Computed values

[MACE-MPA-0 (machine-learned potential)] NiRuBaO6 (P312, #149) (remark: without LO-TO splitting): highest Γ-point phonon frequency = 625 1/cm